With RPBE, we obtain for diffusion of the pair of substitutional S and a vacancy on Al sites along the Σ5 (310)[001] symmetric tilt grain boundary in θ-CuAl2 (remark: not checked against measurements) a segregation energy from the same defect in bulk CuAl2 (negative if bound) of -1.41 eV.